Crystal; Case; Theory; Remark; Pt 4f7/2 core-level binding energy (CLBE, Fermi-level reference, aligned to one measured peak) [eV]; Pt 4f7/2 core-level shift with respect to the substrate line [eV]
bare (111)-oriented platinum surface; "surface Pt atom (bonded to 9 Pt, and to In of the adsorbate; level with the adsorbate-free surface's top heavy atom; one of 3 alike) beside the adsorbed product of the step InMe3 → InMe2* + Me*, coverage = 0.94/nm2"; PBEsol ΔSCF on r2SCAN+rVV10 geometries; "its lab check passed, but had no case like this; the program warned about the relaxation's electronic state; the product may have lower forms"; 70.85; -0.22